the gas-phase dissociative electron attachment e⁻ + IrH(PF3)3 → IrH(PF3)2⁻ + PF3 / r2SCAN-D4//ωB97X-D3(BJ) (remark: not checked against measurements) / thermodynamic energy threshold E_thr at 0 K 0.07 eV
the gas-phase dissociative electron attachment e⁻ + MoSCl4 → MoSCl3 + Cl⁻ / PBE0-D3(BJ)//ωB97X-D3(BJ) (remark: not checked against measurements) / thermodynamic energy threshold E_thr at 0 K -1.35 eV
gas-phase dissociative electron attachment e⁻ + iPrCpH → C8H11 (SMILES C[C](C)C1=CC=CC1) + H⁻, parent molecule: 1-isopropylcyclopentadiene / PBE0-D3(BJ)//ωB97X-D3(BJ) (remark: not checked against measurements) / thermodynamic energy threshold E_thr at 0 K 2.42 eV
gas-phase dissociative ionization e⁻ + EtPO3H2 → CH3CHP(O)(OH)2⁺ (rearranged) + H + 2 e⁻, parent molecule: ethylphosphonic acid / CCSD(T)//ωB97X-D3(BJ) (remark: not checked against measurements) / thermodynamic energy threshold E_thr at 0 K 10.57 eV
the gas-phase dissociative ionization e⁻ + SiF2(OtBu) → SiF(OtBu)⁺ + F + 2 e⁻ / ωB97M-V//ωB97X-D3(BJ) (remark: not checked against measurements) / thermodynamic energy threshold E_thr at 0 K 13.45 eV
the gas-phase dissociative ionization e⁻ + PHBr → PBr + H⁺ + 2 e⁻ / B2GP-PLYP-D3(BJ)//ωB97X-D3(BJ) (remark: not checked against measurements) / thermodynamic energy threshold E_thr at 0 K 16.54 eV
gas-phase ion-pair formation e⁻ + AsH(NHMe)2 → AsH(NHMe)⁻ + NHMe⁺ (rearranged) + e⁻ / r2SCAN-D4//ωB97X-D3(BJ) (remark: not checked against measurements) / thermodynamic energy threshold E_thr at 0 K 7.76 eV
the gas-phase dissociative ionization e⁻ + MoO2Cl(NMe2) → MoO2Cl + NMe2⁺ + 2 e⁻ / PBE0-D3(BJ)//ωB97X-D3(BJ) (remark: not checked against measurements; a ground state's spin is unsure; the ion is taken intact, though it has a lower isomer) / thermodynamic energy threshold E_thr at 0 K 12.29 eV
ion-pair production in the gas phase (e + SiBr3I → SiBr2I⁺ + Br⁻ + e) / PBE0-D3(BJ)//ωB97X-D3(BJ) (remark: not checked against measurements) / thermodynamic energy threshold E_thr at 0 K 7.89 eV
gas-phase ion-pair formation e⁻ + Sb2 → Sb⁺ + Sb⁻ + e⁻, parent molecule: diantimony / B2GP-PLYP-D3(BJ)//ωB97X-D3(BJ) (remark: not checked against measurements; an atom's spin-orbit lowering may be too small) / thermodynamic energy threshold E_thr at 0 K 10.59 eV
the gas-phase dissociative ionization e⁻ + ZrOCl → ZrO⁺ + Cl + 2 e⁻ / PBE0-D3(BJ)//ωB97X-D3(BJ) (remark: not checked against measurements) / thermodynamic energy threshold E_thr at 0 K 11.59 eV
gas-phase dissociative ionization e⁻ + Ti(NEtMe)3 → Ti(NEtMe)2 + NEtMe⁺ (rearranged) + 2 e⁻ / r2SCAN-D4//ωB97X-D3(BJ) (remark: not checked against measurements) / thermodynamic energy threshold E_thr at 0 K 8.69 eV
the gas-phase dissociative electron attachment e⁻ + CrO2HEt → CrO2Et⁻ (rearranged) + H / B2GP-PLYP-D3(BJ)//ωB97X-D3(BJ) (remark: not checked against measurements; the double hybrid and the other functionals disagree) / thermodynamic energy threshold E_thr at 0 K 1.22 eV
gas-phase dissociative ionization e⁻ + Si(NMe2)2(OH) → Si(NMe2)2 + OH⁺ + 2 e⁻ / ωB97M-V//ωB97X-D3(BJ) (remark: not checked against measurements) / thermodynamic energy threshold E_thr at 0 K 16.30 eV
gas-phase ion-pair formation e⁻ + IrMeCl → IrCl⁻ + CH3⁺ + e⁻ / B2GP-PLYP-D3(BJ)//ωB97X-D3(BJ) (remark: not checked against measurements; a ground state's spin is unsure) / thermodynamic energy threshold E_thr at 0 K 10.58 eV
gas-phase ion-pair formation e⁻ + SiMe(OEt)3 → SiMe(OEt)2⁺ + OEt⁻ + e⁻ / PBE0-D3(BJ)//ωB97X-D3(BJ) (remark: not checked against measurements) / thermodynamic energy threshold E_thr at 0 K 9.27 eV
reaction C5F10O(g) + e⁻ → CF3CFC(O)CF3⁺(g, rearranged) + CF3(g) + 2e⁻, parent molecule: perfluoro(3-methyl-2-butanone) / PBE0-D3(BJ)//ωB97X-D3(BJ) / thermodynamic energy threshold E_thr at 0 K 13.19 eV
gas-phase dissociative ionization e⁻ + TaPhF4 → TaF4 + Ph⁺ + 2 e⁻ / r2SCAN-D4//ωB97X-D3(BJ) (remark: not checked against measurements) / thermodynamic energy threshold E_thr at 0 K 11.61 eV
gas-phase dissociative ionization e⁻ + Hf(CH2Ph)Cl3 → HfCl3 + CH2Ph⁺ + 2 e⁻ / ωB97M-V//ωB97X-D3(BJ) (remark: not checked against measurements) / thermodynamic energy threshold E_thr at 0 K 10.22 eV
the gas-phase dissociative electron attachment e⁻ + ZrCpBr → ZrCp + Br⁻ / CCSD(T)//ωB97X-D3(BJ) (remark: not checked against measurements; a ground state's spin is unsure) / thermodynamic energy threshold E_thr at 0 K 1.77 eV
gas-phase dissociative electron attachment e⁻ + GeMe3(vinyl) → GeMe2(vinyl) + CH3⁻ / CCSD(T)//ωB97X-D3(BJ) (remark: not checked against measurements) / thermodynamic energy threshold E_thr at 0 K 3.37 eV
dissociative ionization of gas-phase CF3CHF by electron impact to give C2HF3⁺ + F + 2e⁻, parent molecule: 1,2,2,2-tetrafluoroethyl radical / B2GP-PLYP-D3(BJ)//ωB97X-D3(BJ) (remark: not checked against measurements) / thermodynamic energy threshold E_thr at 0 K 12.76 eV
ion-pair production in the gas phase (e + NiF(OH) → Ni(OH)⁺ + F⁻ + e) / r2SCAN-D4//ωB97X-D3(BJ) (remark: not checked against measurements) / thermodynamic energy threshold E_thr at 0 K 10.34 eV
SeI⁻ + H dissociation channel of electron attachment to an isolated SeHI molecule / B2GP-PLYP-D3(BJ)//ωB97X-D3(BJ) (remark: not checked against measurements) / thermodynamic energy threshold E_thr at 0 K 0.45 eV